Within r2SCAN shifted to the HSE06 gap, orthorhombic Nb$_{2}$S$_{2}$ICl [Imm2, #44] is found to have a direct absorption at 589 nm of 25 per μm.

CsCl-type MgPd was studied in r²SCAN, where its lowest plasmon equals 12.39 eV.

orthorhombic BaMgHgF$_{6}$ [Imma, #74] was studied in r²SCAN, where its field gradient Vzz (Hg) equals -10.1 ×10²¹ V/m², its field gradient's asymmetry (Hg) equals 0.53, its quadrupole coupling size (Hg) equals 94.9 MHz and its highest NQR line (Hg) equals 49.6 MHz.

Within r²SCAN, monoclinic La$_{4}$NiIr$_{2}$ [C2/m, #12] is found to have a field gradient Vzz (Ir) of -26.4 ×10²¹ V/m² and a field gradient's asymmetry (Ir) of 0.12.